First-principles data

Crystal & Theory & Spin moment of Pt [μB] \\
\hline
fcc platinum & SCAN & 0.29 \\